| crystal | case | functional | remark | vertical ionization energy from occupied level 4 (counted from the HOMO, degenerate levels as one) [eV] | vertical ionization energy from occupied level 5 (counted from the HOMO, degenerate levels as one) [eV] | vertical ionization energy from occupied level 6 (counted from the HOMO, degenerate levels as one) [eV] |
|---|---|---|---|---|---|---|
| gaseous GeF4 | name: germanium tetrafluoride | G0W0@ωB97X-D3(BJ)//ωB97X-D3(BJ) | not checked against measurements | 21.4 | 37.9 | 38.8 |